crystal; symmetry; system; method; result
ThMgAsN; P4/nmm; temperature: 300, mass of: Th, mass: 124.0; Boltzmann equation in the hybrid HSE06, with Th's mass set to 124; "coherence fraction κC/κL at 300 K (HSE06 phonon BTE, one element's mass changed) 1.20 %; HSE06-BTE ratio of four-phonon to total scattering for heat-conducting modes at T = 300 K, with the mass of one atomic species altered 7.0 %; MFP above which phonons carry half of the heat at 300 K (HSE06 Boltzmann transport, mass of one element altered) 31.1 nm; HSE06 phonon BTE thermal conductivity in the a direction at 300 K with a modified mass for one atomic species 16.05 W/(m·K); lattice thermal conductivity along the b axis at 300 K from the Boltzmann transport equation in HSE06 with the atomic mass of one element changed 16.05 W/(m·K); κph parallel to c at 300 K from the Peierls–Boltzmann equation at the HSE06 level, with one element assigned a different mass 3.95 W/(m·K)"
TiTaRe2 (110); Fm-3m; -; DFT-r2SCAN; electron work function 4.7 eV
K3As4OBr2Cl4F7; P1; -; HSEsol; mean atomic volume 25 A^3/atom
FeAl(BO3)2; C2; -; r²SCAN+U; theoretical band-gap energy 1.6 eV